DFT results

With r²SCAN, we obtain for ScPd5Al4 in #123 an avg. Bader charge (Sc) of 1.54 e, an avg. Bader charge (Pd) of -1.76 e and an avg. Bader charge (Al) of 1.81 e. With r2SCAN+rVV10, we obtain for La2AgInTe5 in #36 an avg. Bader charge (Ag) of 0.20 e, an avg. Bader charge (La) of 1.73 e, an avg. Bader charge (In) of 0.82 e and an avg. Bader charge (Te) of -0.90 e. Calculations on C13H14N2O2S in #4 with r2SCAN+rVV10 yield an avg. Bader charge (C) of 0.05 e, an avg. Bader charge (H) of 0.08 e, an avg. Bader charge (O) of -1.38 e, an avg. Bader charge (N) of -0.85 e and an avg. Bader charge (S) of 2.60 e. With r²SCAN, we obtain for La3IrGa in #2 an avg. Bader charge (La) of 1.12 e, an avg. Bader charge (Ir) of -1.90 e and an avg. Bader charge (Ga) of -1.45 e. Calculations on K4ZnO3 in P-1 with r²SCAN yield an avg. Bader charge (K) of 0.80 e, an avg. Bader charge (Zn) of 1.02 e and an avg. Bader charge (O) of -1.40 e. Calculations on La3NiPd3 in #44 with r²SCAN yield an avg. Bader charge (La) of 1.41 e, an avg. Bader charge (Ni) of -0.64 e and an avg. Bader charge (Pd) of -1.19 e. Calculations on Sr2Au4InSi3 in P-4m2 with r²SCAN yield an avg. Bader charge (Sr) of 1.43 e, an avg. Bader charge (Au) of -1.04 e, an avg. Bader charge (In) of 0.49 e and an avg. Bader charge (Si) of 0.27 e. Calculations on PrPdSn in #189 with r²SCAN yield an avg. Bader charge (Pr) of 1.49 e, an avg. Bader charge (Pd) of -1.16 e and an avg. Bader charge (Sn) of -0.33 e. Calculations on Tm2S3 in Ia-3 with r²SCAN yield an avg. Bader charge (Tm) of 2.00 e and an avg. Bader charge (S) of -1.34 e. With r²SCAN, we obtain for PdCu2Au9 in P4/mmm an avg. Bader charge (Pd) of 0.07 e, an avg. Bader charge (Cu) of 0.43 e and an avg. Bader charge (Au) of -0.10 e. Calculations on Ca11InP9 in #45 with r²SCAN yield an avg. Bader charge (Ca) of 1.41 e, an avg. Bader charge (In) of 0.59 e and an avg. Bader charge (P) of -1.79 e. With r²SCAN, we obtain for La3Ag2Al7 in #166 an avg. Bader charge (La) of 1.22 e, an avg. Bader charge (Ag) of -1.35 e and an avg. Bader charge (Al) of -0.14 e. With r²SCAN, we obtain for Zr4Ir12B15 in #2 an avg. Bader charge (Zr) of 1.89 e, an avg. Bader charge (Ir) of -0.67 e and an avg. Bader charge (B) of 0.03 e. Calculations on C8H3BrS3 in #14 with r2SCAN+rVV10 yield an avg. Bader charge (C) of -0.15 e, an avg. Bader charge (H) of 0.12 e, an avg. Bader charge (S) of 0.29 e and an avg. Bader charge (Br) of -0.07 e. Calculations on Ba3InO in Pm-3m with r2SCAN+rVV10 yield an avg. Bader charge (Ba) of 1.14 e, an avg. Bader charge (In) of -1.92 e and an avg. Bader charge (O) of -1.49 e. Calculations on MgCdSe2 in Cm with r2SCAN+rVV10 yield an avg. Bader charge (Mg) of 1.65 e, an avg. Bader charge (Cd) of 0.81 e and an avg. Bader charge (Se) of -1.23 e. With r²SCAN, we obtain for YMg in #65 an avg. Bader charge (Mg) of -0.58 e. Calculations on Sr8Pd2Au in #12 with r²SCAN yield an avg. Bader charge (Sr) of 0.94 e, an avg. Bader charge (Pd) of -2.51 e and an avg. Bader charge (Au) of -2.48 e. With r2SCAN+rVV10, we obtain for 6H-CdI2 in #156 an avg. Bader charge (Cd) of 0.90 e and an avg. Bader charge (I) of -0.45 e. Calculations on BaCuOsO5 in #15 with r2SCAN+U yield an avg. Bader charge (Ba) of 1.65 e, an avg. Bader charge (Cu) of 0.92 e, an avg. Bader charge (Os) of 2.69 e and an avg. Bader charge (O) of -1.05 e. With r²SCAN, we obtain for Mn2Pd6B in Fm-3m an avg. Bader charge (Mn) of 0.97 e, an avg. Bader charge (Pd) of -0.39 e and an avg. Bader charge (B) of 0.38 e. Calculations on K8Co3O8 in #12 with r2SCAN+U yield an avg. Bader charge (K) of 0.83 e, an avg. Bader charge (Co) of 1.12 e and an avg. Bader charge (O) of -1.25 e. With r²SCAN, we obtain for Ca3IrN3 in #176 an avg. Bader charge (Ca) of 1.44 e, an avg. Bader charge (Ir) of 0.30 e and an avg. Bader charge (N) of -1.54 e. With r2SCAN+rVV10, we obtain for C8H6CdCl2N4 in Cmcm an avg. Bader charge (Cd) of 1.24 e, an avg. Bader charge (C) of 0.27 e, an avg. Bader charge (N) of -0.71 e, an avg. Bader charge (H) of 0.13 e and an avg. Bader charge (Cl) of -0.68 e.